Computed values

## one Cr adatom on freestanding perfect 1H-MoS2 monolayer with the in-plane lattice expanded by 6% biaxially
rev-vdW-DF2 on r²SCAN+rVV10 geometries results
remark: not checked against measurements; assumes that the spin changes freely
barrier to pass through the sheet from where it lands: 0.77 eV

## one Cd atom on free-standing monolayer h-BN with a four-atom hole (one N and its three neighbours) whose 6 rim atoms are replaced by O
RPBE on r²SCAN+rVV10 geometries results
remark: not checked against measurements
barrier to pass through the sheet from where it lands: 2.38 eV

## one Ca atom on free-standing monolayer 1H-MoS2 with O in place of both S atoms of one column
rev-vdW-DF2 on r²SCAN+rVV10 geometries results
remark: not checked against measurements; assumes that the spin changes freely
barrier to pass through the sheet from where it lands: 5.46 eV

## single F atom on a freestanding h-BN monolayer with one N vacancy, two-sided asymmetry of the relaxed defect, with one side defined as upper
rev-vdW-DF2 on r²SCAN+rVV10 geometries results
remark: r2SCAN+rVV10 missed the one such barrier measured; only between two bound sites, not for getting free; leaving the opening costs more; partly strain, at r2SCAN+rVV10's lattice constant
barrier to pass through the sheet from where it lands (from above): 3.68 eV
barrier to pass through the sheet from where it lands (from below): 3.68 eV

## one Sc atom on free-standing monolayer 1T-HfSe2 with one Se vacancy in the upper face
RPBE on r²SCAN+rVV10 geometries results
remark: not checked against measurements; may not be converged
barrier to pass through the sheet from where it lands (from above): 1.74 eV
barrier to pass through the sheet from where it lands (from below): 1.74 eV

## free-standing graphene with a divacancy and a single Se atom
r²SCAN+rVV10 results
remark: r2SCAN+rVV10 missed the one such barrier measured; bonds of the sheet break open; only between two bound sites, not for getting free
barrier to pass through the sheet from where it lands: 0.12 eV

## one Pb atom on free-standing monolayer 1T-TiS2 with one S vacancy in the upper face
RPBE on r²SCAN+rVV10 geometries results
remark: not checked against measurements; assumes that the spin changes freely
barrier to pass through the sheet from where it lands (from above): 3.66 eV
barrier to pass through the sheet from where it lands (from below): 3.61 eV

## single Fe atom on free-standing graphene with a six-atom vacancy (one ring removed) whose 6 edge atoms are each terminated by one H
rev-vdW-DF2 on r²SCAN+rVV10 geometries results
remark: not checked against measurements; the top is a crossing of two electronic states; assumes that the spin changes freely
barrier to pass through the sheet from where it lands: 0.70 eV

## one Li adatom on freestanding perfect 1H-MoS2 monolayer with the in-plane lattice expanded by 6% biaxially
rev-vdW-DF2 on r²SCAN+rVV10 geometries results
remark: not checked against measurements; assumes that the spin changes freely
barrier to pass through the sheet from where it lands: 3.20 eV

## one Cs atom on a free-standing 1H-WS2 sheet with a WS3 vacancy complex cut from the top side, three S neighbours of the missing W being absent
HSE06+rVV10 on r²SCAN+rVV10 geometries results
remark: not checked against measurements
barrier to pass through the sheet from where it lands (from above): 5.12 eV
barrier to pass through the sheet from where it lands (from below): 5.10 eV

## isolated Ca atom on substrate-free 1T-PtS2 single layer with a cross-layer S vacancy pair on nearest-neighbour top and bottom sites
r²SCAN+rVV10 results
remark: not checked against measurements; the empty opening is metastable
barrier to pass through the sheet from where it lands: 2.33 eV

## lone scandium adatom on suspended monolayer 1H-TaS2 with one oxygen dopant replacing an S atom of the upper face
rev-vdW-DF2 results
remark: not checked against measurements
barrier to pass through the sheet from where it lands (from above): 4.02 eV
barrier to pass through the sheet from where it lands (from below): 3.54 eV

## isolated Ca atom on substrate-free 1T-HfSe2 single layer with a cross-layer Se vacancy pair on nearest-neighbour top and bottom sites
RPBE on r²SCAN+rVV10 geometries results
remark: not checked against measurements; may not be converged; the empty opening is metastable; assumes that the spin changes freely
barrier to pass through the sheet from where it lands: 1.66 eV

## one O atom on suspended monolayer hexagonal BN with a 21.8° tilt boundary composed of pentagon and heptagon rings that has B–B bonds, two-sided asymmetry of the relaxed defect, with one side defined as upper
RPBE-D3(0) on r²SCAN+rVV10 geometries results
remark: r2SCAN+rVV10 missed the one such barrier measured; bonds of the sheet break open; only between two bound sites, not for getting free; leaving the opening costs more; partly strain, at r2SCAN+rVV10's lattice constant
barrier to pass through the sheet from where it lands (from above): 2.29 eV
barrier to pass through the sheet from where it lands (from below): 1.12 eV

## one Y atom on free-standing monolayer 1H-MoSe2 with a vacancy of one Mo and three of its Se neighbours (cut from the upper face)
rev-vdW-DF2 on r²SCAN+rVV10 geometries results
remark: not checked against measurements; assumes that the spin changes freely; leaving the opening costs more
barrier to pass through the sheet from where it lands (from above): 0.70 eV
barrier to pass through the sheet from where it lands (from below): 0.30 eV
barrier to pass through the sheet from its deepest site: 0.93 eV

## single Sr atom on free-standing graphene with a six-atom vacancy (one ring removed) whose 6 edge atoms are each terminated by one F
r²SCAN+rVV10 results
remark: not checked against measurements; a trap on the path costs more to leave; leaving the opening costs more
barrier to pass through the sheet from where it lands: 0.31 eV

## single Fe atom on free-standing monolayer 1H-MoSe2 with a V_MoSe6 vacancy complex (one Mo and its six Se neighbours missing)
rev-vdW-DF2 on r²SCAN+rVV10 geometries results
remark: not checked against measurements; the empty opening is metastable; a trap on the path costs more to leave; assumes that the spin changes freely; leaving the opening costs more
barrier to pass through the sheet from where it lands: 0.12 eV

## one K atom on free-standing monolayer 1H-MoSe2 with a vacancy of one Mo and all its six Se neighbours
HSE06+rVV10 on r²SCAN+rVV10 geometries results
remark: not checked against measurements; the empty opening is metastable; leaving the opening costs more
barrier to pass through the sheet from where it lands: 0.83 eV

## one P atom on suspended 1H-WSe2 monolayer with a closest-spaced top–bottom pair of Se vacancies
r²SCAN+rVV10 results
remark: r2SCAN+rVV10 missed the one such barrier measured; bonds of the sheet break open; only between two bound sites, not for getting free; leaving the opening costs more
barrier to pass through the sheet from where it lands: 1.25 eV

## one Cd atom on free-standing monolayer GaSe with one Se vacancy in the upper face
RPBE on r²SCAN+rVV10 geometries results
remark: not checked against measurements
barrier to pass through the sheet from where it lands (from above): 1.65 eV
barrier to pass through the sheet from where it lands (from below): 1.61 eV

## one Cr atom on free-standing pristine monolayer 1H-WSe2, at 2% biaxial tension
rev-vdW-DF2 on r²SCAN+rVV10 geometries results
remark: not checked against measurements; assumes that the spin changes freely
barrier to pass through the sheet from where it lands: 0.79 eV

## single S atom on free-standing 1L h-BN with a 5-7-7-5 Stone–Wales defect, two-sided asymmetry of the relaxed defect, with one side defined as upper
HSE06-D3(BJ) on r²SCAN+rVV10 geometries results
remark: r2SCAN+rVV10 missed the one such barrier measured; bonds of the sheet break open; new bonds form within the sheet; leaves out a step that changes one of the sheet's bonds; the atom heals the defect; only between two bound sites, not for getting free; partly strain, at r2SCAN+rVV10's lattice constant
barrier to pass through the sheet from where it lands (from above): 1.51 eV
barrier to pass through the sheet from where it lands (from below): 1.51 eV

## one bromine atom on suspended defect-free monolayer 1H-WSe2
rev-vdW-DF2 on r²SCAN+rVV10 geometries results
remark: r2SCAN+rVV10 missed the one such barrier measured; bonds of the sheet break open; new bonds form within the sheet; the atom probably desorbs more easily than it passes; partly strain, at r2SCAN+rVV10's lattice constant
barrier to pass through the sheet from where it lands: 7.53 eV

## single Ca atom on free-standing graphene with a six-atom vacancy (one ring removed) whose 6 edge atoms are each terminated by one F
rev-vdW-DF2 on r²SCAN+rVV10 geometries results
remark: not checked against measurements; a trap on the path costs more to leave; leaving the opening costs more
barrier to pass through the sheet from where it lands: 0.02 eV

## isolated Sc atom on substrate-free 1T-PtSe2 single layer with a cross-layer Se vacancy pair on nearest-neighbour top and bottom sites
RPBE on r²SCAN+rVV10 geometries results
remark: not checked against measurements; may not be converged; a trap on the path costs more to leave; leaving the opening costs more
barrier to pass through the sheet from where it lands: 0.23 eV

## one C atom on suspended 1H-WS2 monolayer with a closest-spaced top–bottom pair of S vacancies
HSE06-D3(BJ) on r²SCAN+rVV10 geometries results
remark: r2SCAN+rVV10 missed the one such barrier measured; bonds of the sheet break open; only between two bound sites, not for getting free; leaving the opening costs more; partly strain, at r2SCAN+rVV10's lattice constant
barrier to pass through the sheet from where it lands: 0.49 eV

## one Ga atom on free-standing monolayer 1H-MoTe2 with two Te vacancies, one in each face and as close as they can be
RPBE on r²SCAN+rVV10 geometries results
remark: not checked against measurements; a trap on the path costs more to leave; leaving the opening costs more
barrier to pass through the sheet from where it lands: 0.53 eV

## one Sr atom on free-standing monolayer 1H-MoS2 with O in place of both S atoms of one column
rev-vdW-DF2 on r²SCAN+rVV10 geometries results
remark: not checked against measurements; may not be converged; assumes that the spin changes freely
barrier to pass through the sheet from where it lands: 6.96 eV

## one Zr atom on free-standing monolayer 1T-PtSe2 with two Se vacancies, one in each face and as close as they can be
RPBE on r²SCAN+rVV10 geometries results
remark: not checked against measurements; may not be converged; assumes that the spin changes freely; leaving the opening costs more
barrier to pass through the sheet from where it lands: 0.74 eV

## one selenium atom on suspended defect-free monolayer 1H-MoS2
r²SCAN+rVV10 results
remark: r2SCAN+rVV10 missed the one such barrier measured; bonds of the sheet break open; the guest pulls one of the sheet's atoms from its place; the atom probably desorbs more easily than it passes
barrier to pass through the sheet from where it lands: 6.95 eV

## one Si atom on free-standing monolayer h-BN with a divacancy
RPBE-D3(0) on r²SCAN+rVV10 geometries results
remark: r2SCAN+rVV10 missed the one such barrier measured; a trap on the path costs more to leave; only between two bound sites, not for getting free; leaving the opening costs more; partly strain, at r2SCAN+rVV10's lattice constant
barrier to pass through the sheet from where it lands: 0.31 eV

## one Ir atom on a free-standing graphene membrane with an O-substituted one-ring nanopore (6 C atoms missing, 6 rim atoms replaced by O)
RPBE on r²SCAN+rVV10 geometries results
remark: not checked against measurements; a trap on the path costs more to leave; assumes that the spin changes freely
barrier to pass through the sheet from where it lands: 1.72 eV